DFT results

Task: estimate the PET-OMat-S (machine-learned potential) result for a (010)-oriented CeRuSn surface [C2/m] (7.1-Å-thick slab).
Answer: surface energy 0.9 J/m²